hydroxylated (-111) face of monoclinic-phase ZrO2 bearing 4.5 bridging OH groups per square nanometer, surface Zr atom (bonded to 6 O, and to O of the adsorbate; 1.5 Å below the adsorbate-free surface's top heavy atom) beside intact adsorbed BuPO3H2, adsorbate coverage of 0.75 per nm² | PBEsol ΔSCF on r2SCAN+rVV10 geometries (remark: its lab check passed, but had no case like this; at best metastable, as a reacted form is lower; less sure for a transition metal in a compound) | Zr 3d5/2 core-level shift with respect to the substrate line -0.11 eV